Simulation summary

a (1 1 0)-oriented CuAgLa2 surface (space group P4/mmm) (13.1 Å film) was studied in GGA-PBEsol, where its calculated band gap equals 0.00 eV.

A thin film exposing the (100) face of Sn4CoMn (about 10 Å thick, with In for the outermost Sn) was studied in HSE (remark: doubtful), where its work function equals 3.93 eV.

Within HSE, a (1 1 0)-oriented SnIrRuMg surface (space group F-43m) (6.7 Å film) is found to have a density of states within about 0.2 eV of the Fermi level of 0.286 states/eV per atom.

Within GGA-PBEsol, a thin film exposing the (110) face of Al5Cu2Ni2Ru (about 8 Å thick (on the ordered crystal's own axes), with In for the outermost Al) is found to have a density of states within about 0.2 eV of the Fermi level of 0.494 states/eV per atom.

The (110) surface of RhZnSn (space group F-43m) (4.3 Å film) was studied in HISS (remark: doubtful), where its density of states within about 0.2 eV of the Fermi level equals 0.264 states/eV per atom.

A (010) film of AgCo2NiF8 (about 10 Å thick (on the ordered crystal's own axes), with Br for the outermost F) was studied in HISS, where its net moment equals 0.65 μB per atom.

Within rev-vdW-DF2, a neutral missing hafnium atom (site 2 of 4) in ordered Hf0.8Zr0.2SeTe (space group P3m1) (45-atom cell, from the pure elements) is found to have a defect formation energy of 4.41 eV.

The (010) surface of Cs2AgVS4 (space group Fddd) (7.0 Å film) was studied in HSE, where its surface energy equals 0.17 J/m².

The (110) surface of Ta2WCu (space group P4/mmm) (4.6 Å film) was studied in r2SCAN+SOC, where its surface energy equals 2.57 J/m².

ZrTiSn (space group P4/nmm) was studied in HSE (remark: doubtful: it includes the strain energy of another functional's geometry), where its energy of formation equals -0.50 eV per atom.

Within GGA-PBEsol, a neutral missing oxygen atom (site 2 of 5) in γ-PbGe4O9 (28-atom cell, from the pure elements) is found to have a defect formation energy of 3.60 eV.

Within GGA-PBEsol, a (1 0 0)-oriented Fe2BaSe4 surface (space group I4/m) (7.7 Å film) is found to have a net moment of 0.29 μB per atom.